DFT results

TPSS run on magnesium titanate (space group #63) finished: computed electronic band gap = 2.07 eV [measured: MgTiO3 (geikielite, R-3): band gap 3.7 eV]
HSE06+D3(BJ) run on TaTi₂S₂Se₄ (space group #156) (remark: doubtful: it includes the strain energy of another functional's geometry) finished: formation energy = -1.15 eV atom⁻¹